Computed values

formula & symmetry & method & remark & result \\
\hline
FeC$_4$O$_4$·2H$_2$O & R-3 & r²SCAN+U+rVV10 & - & average spin moment m$_s$ per Fe site including the moments it induces 4 Bohr magnetons \\
Ca$_2$MnTaO$_6$ & P-1 & r²SCAN+U & - & elastic stiffness constant C$_{11}$ 260 GPa; elastic stiffness constant C$_{12}$ 109 GPa; elastic stiffness constant C$_{13}$ 104 GPa; elastic stiffness constant C$_{22}$ 273 GPa; elastic stiffness constant C$_{23}$ 113 GPa; elastic stiffness constant C$_{33}$ 317 GPa \\
SrCaInN & Cmcm & r2SCAN & - & modulus of the calcium nuclear quadrupole coupling e²Qq/h 3.74 MHz; highest NQR transition frequency for Ca 0.783 MHz; principal component of the electric field gradient at the indium site 18.9 ×10²¹ V/m²; η$_Q$(In) 0.35; modulus of the indium nuclear quadrupole coupling e²Qq/h 352 MHz; highest NQR transition frequency for In 58.1 MHz \\
NiCoO$_3$ & P-1 & r²SCAN+U & - & CBM effective mass 4.80 mₑ \\
NiGeF6 & R-3 & HSE06 & - & computed minimum direct band gap 6.38 eV \\
Mo$_2$RuPd & I4/mmm & r2SCAN & - & mean Mo Bader volume 13.7 Å³; mean Ru Bader volume 15.8 Å³; mean Pd Bader volume 15.6 Å³ \\
Fe$_4$Pd$_{15}$Sb & P4/mmm & r2SCAN & - & average volume per atom 14.8 A^3/atom \\
Pd$_2$PtCu$_9$ & P4/mmm & r2SCAN & metallic, and in good metals electrons carry most of the heat & Pugh ratio (K/G) 3.17; longitudinal wave velocity 4.78 km s⁻¹; transverse wave speed c$_T$ 2.25 km s⁻¹; Debye sound velocity v$_D$ 2.54 km s⁻¹; T$_{Debye}$ 326 K; minimum lattice thermal conductivity 0.96 W m-1 K-1 \\
Na$_2$CdZrS$_4$ & P2/m & HSE06 & - & computed band gap E$_g$ 1.65 eV \\
CaPt$_2$GaSn & P4/nmm & r2SCAN & - & spectral reflectance R(λ) at 450 nm 47 %; spectral reflectance R(λ) at 550 nm 60 %; spectral reflectance R(λ) at 633 nm 69 %; spectral reflectance R(λ) at 650 nm 71 % \\
Fr$_2$Mg$_2$Te$_3$ & C2/m & r²SCAN+rVV10 & - & average Fr Bader charge 0.77 e; average Mg Bader charge 1.61 e; average Te Bader charge -1.58 e \\
CsCu$_2$H$_3$ & Cmcm & r2SCAN & - & energy separation ΔE to the next valence band 0.00 eV \\
Ti$_2$Pt$_9$Cu & P4/mmm & r2SCAN & - & shear modulus 98.0 GPa; E-modulus 260 GPa; Poisson ratio 0.33; crystallographic density D$_x$ 17.9 g cm⁻³; K 251 GPa; universal anisotropy index (5G_V/G$_R$ + K$_V$/K$_R$ − 6) 0.24 \\
Ti5Ru6In & Immm & r2SCAN & - & imaginary dielectric function ε$_2$ (interband only) at 0.5 eV 32; imaginary dielectric function ε$_2$ (interband only) at 0.75 eV 15; imaginary dielectric function ε$_2$ (interband only) at 1 eV 7.7; imaginary dielectric function ε$_2$ (interband only) at 1.25 eV 18; imaginary dielectric function ε$_2$ (interband only) at 1.5 eV 33; imaginary dielectric function ε$_2$ (interband only) at 2 eV 35 \\
FeCo6Ni & Amm2 & r2SCAN & - & magnetic moment at the Fe site 2.91 Bohr magnetons; magnetic moment at the Ni site 0.72 Bohr magnetons \\
Ag$_5$In$_2$O$_6$ & P-31m & r2SCAN & - & intraband plasma frequency 1.93 eV; root-mean-square Fermi velocity 2.02 ×10⁵ m/s; resistivity–mean free path product (ρλ) 29.0 ×10⁻¹⁶ Ω m²; smallest intraband plasma frequency 1.78 eV; ħω_p (max) 2.00 eV; figure of merit ρλ along the optimal transport axis 27.5 ×10⁻¹⁶ Ω m² \\